hcp Ru by GFN1-xTB (tight binding) (remark: without LO-TO splitting) → top optical phonon 202 cm-1